DFT results

Within HSE06, an O dangling bond (backed by one Si) near the interface of SiO2 on Si0.75Ge0.25(110) strained to Si (5.8 Å into the a-SiO₂ from interface 1) (remark: one site in one model; one charge is only metastable; this method missed its lab check) is found to have a trap energy E_T − E_V for the 0/-1 transition, with respect to the Si₀.₇₅Ge₀.₂₅ valence band of -0.70 eV, an E_CBM(Si₀.₇₅Ge₀.₂₅) − ε(0/-1) of 1.59 eV, an ε(0/-1) − E_VBM, a-SiO₂ of 3.12 eV and an E_CBM(a-SiO₂) − ε(0/-1) of 4.35 eV.

Within TASK, the H interstitial near the interface between HfO₂/SiO₂ and Si₀.₇₅Ge₀.₂₅(001) strained to Si (0.7 Å into the amorphous SiO2 from interface 4, the lower (001) face of Si0.75Ge0.25 against SiO2, bonded to 1 O at charge +1, bonded to 1 Si at charge -1) (remark: one site in one model; one charge is only metastable; not converged with the cell's size; its depth differs with its charge; the same calculation in HSE06 missed its lab check) is found to have a trap energy E_T − E_V for the +1/-1 transition, with respect to the Si₀.₇₅Ge₀.₂₅ valence band of -0.24 eV.

Within HISS, V_Si near the fully strained Si₀.₇₅Ge₀.₂₅/Si(001) heterointerface (Si side of interface 1, 7.5 Å in, site bound to 4 Si) (remark: one site in one model; the same calculation in HSE06 missed its lab check) is found to have a trap energy E_T − E_V for the +1/0 transition, with respect to the Si₀.₇₅Ge₀.₂₅ valence band of 0.19 eV, a trap energy E_T − E_V for the 0/-1 transition, with respect to the Si₀.₇₅Ge₀.₂₅ valence band of 0.62 eV and a trap energy E_T − E_V for the -1/-2 transition, with respect to the Si₀.₇₅Ge₀.₂₅ valence band of 0.94 eV.